SnSiTe2F2 (Pmn21) | rev-vdW-DF2 | energy of formation -1.22 eV per atom